| crystal | space group | system | functional | computed smallest direct gap [eV] |
|---|---|---|---|---|
| TeSe₂ | C2, no. 5 | - | GW (G0W0 from r2SCAN) | 1.758 |
| Pb₄Se₃Te | P4/mmm, no. 123 | - | vdW-DF3-opt2 | 0.146 |
| MgCd₄Se₂Te₃ (010) surface | Cm, no. 8 | film thickness 8.9 Å | PBEsol+D3(BJ) | 1.714 |
| Na3GaI4 | I4/mmm | (100) surface, 16.0 Å film | HSE06 | 3.060 |